Calculated properties

According to rev-vdW-DF2, c-C(CH3)CH2CH2CH2CHCH/Mo(110) has a shortest H–Mo bond length between adsorbate and surface of 2.10 Å, a shortest C–Mo bond length between adsorbate and surface of 2.16 Å and a longest intra-adsorbate C-C bond length of 1.53 Å.